With r2SCAN+SOC, we obtain for RuSn2 (space group No. 140) a density of states within about 0.4 eV of the Fermi energy of 0.635 states/eV per atom.
Calculations on Cd3Al2O6 (space group No. 139) (under 6 GPa) with DFT-PBEsol yield a density of states within about 0.4 eV of the Fermi energy of 0.038 states/eV per atom.